Simulation summary

Formula & Space group & Case & Theory & Remark & Result \\
\hline
monoclinic PbCdSe$_{2}$ & C2/m & fixed PbHgSe$_{2}$ cell & DFT (r2SCAN) & - & mean nearest-neighbor separation 2.907 Å; average Cd-site bond length (6 nearest neighbors) 2.919 Å \\
CoPd5 & P-62m & spins up-up-down & DFT (PBEsol) & - & mean nearest-neighbor separation 2.679 Å \\
tetragonal Pd$_{12}$AuGe$_{3}$ & P4/mmm & fixed Pd$_{12}$AuSn$_{3}$ cell & DFT (r2SCAN) & - & mean nearest-neighbor separation 2.740 Å; average Ge-site bond length (12 nearest neighbors) 2.812 Å \\
orthorhombic Zn3SSeTe & Imm2 & uniaxial ε_[010] = +3%, ε⊥ = 0 & DFT (r2SCAN) & - & mean nearest-neighbor separation 2.465 Å; smallest first-neighbour distance of selenium 2.481 Å; largest Se–ligand distance in the first coordination shell 2.499 Å \\
triclinic SrCaPdNiAs$_{4}$ & P1 & +1% strain along [100], no Poisson relaxation & DFT (r2SCAN) & - & mean nearest-neighbor separation 2.617 Å; smallest first-neighbour distance of calcium 3.128 Å; largest Ca–ligand distance in the first coordination shell 3.487 Å \\
TiMnCrO6 & P312 & +3.6% shear strain between [0001] and [1-100] & DFT (r2SCAN) & not the ground state; doubtful: the cells may differ in a second way, such as a distortion that only some of them made, so their differences needn't come from the stated change & mean nearest-neighbor separation 1.867 Å; smallest first-neighbour distance of titanium 1.917 Å; largest Ti–ligand distance in the first coordination shell 2.144 Å \\
Cd4Sb2S & I4/mmm & on the lattice of Ca4Sb2S & DFT (r2SCAN) & - & mean nearest-neighbor separation 2.774 Å; average Cd-site bond length (2 nearest neighbors) 2.777 Å \\
tetragonal InGa$_{2}$Al$_{2}$P$_{5}$ & I$\bar{4}$m2 & (001) biaxial strain, ε$_{∥}$ = -4.5%, ε$_{⊥}$ = 0 & DFT (PBEsol) & - & mean nearest-neighbor separation 2.311 Å; smallest first-neighbour distance of aluminum 2.305 Å; largest Al–ligand distance in the first coordination shell 2.306 Å \\
chalcopyrite AgInS2 & I-42d & -1.5% uniaxial strain along [110], other dimensions held & hybrid DFT (HSE06) & - & mean nearest-neighbor separation 2.489 Å; smallest first-neighbour distance of sulfur 2.465 Å; largest S–ligand distance in the first coordination shell 2.562 Å \\
monoclinic Sn$_{2}$Ge$_{2}$SeTe$_{3}$ & Cm & applied [010]–[001] shear of +3% & DFT (r2SCAN) & - & mean nearest-neighbor separation 2.781 Å; smallest first-neighbour distance of tin 2.830 Å; largest Sn–ligand distance in the first coordination shell 3.391 Å \\
Si2H7NS & Cc & +1.5% biaxial strain in the (001) plane, other dimensions held & r2SCAN+rVV10 & - & mean nearest-neighbor separation 1.376 Å; smallest first-neighbour distance of nitrogen 1.027 Å; largest N–ligand distance in the first coordination shell 1.048 Å \\
KAu2P & I-42d & +1.5% biaxial strain in the (001) plane, other dimensions held & DFT (r2SCAN) & - & mean nearest-neighbor separation 2.680 Å; largest K–ligand distance in the first coordination shell 4.158 Å \\
tetragonal W$_{5}$Ge$_{3}$ & I4/mcm & applied [100]–[001] shear of +4.5% & DFT (r2SCAN) & - & mean nearest-neighbor separation 2.562 Å; smallest first-neighbour distance of germanium 2.510 Å; largest Ge–ligand distance in the first coordination shell 2.881 Å \\
rhombohedral YAgSeTe & R$\bar{3}$m & fixed LaAgSeTe cell & DFT (PBEsol) & - & mean nearest-neighbor separation 2.835 Å; average Y-site bond length (7 nearest neighbors) 3.083 Å \\
TlCrF6 & R-3 & +1.5% biaxial strain in the (0001) plane, other dimensions held & DFT (PBEsol) & - & mean nearest-neighbor separation 1.935 Å; smallest first-neighbour distance of fluorine 1.897 Å; largest F–ligand distance in the first coordination shell 1.897 Å \\
rhombohedral Ti$_{2}$S$_{3}$ & R$\bar{3}$ & +3% strain along [11$\bar{2}$0], no Poisson relaxation & DFT (r2SCAN) & - & mean nearest-neighbor separation 2.458 Å; smallest first-neighbour distance of sulfur 2.453 Å; largest S–ligand distance in the first coordination shell 2.516 Å \\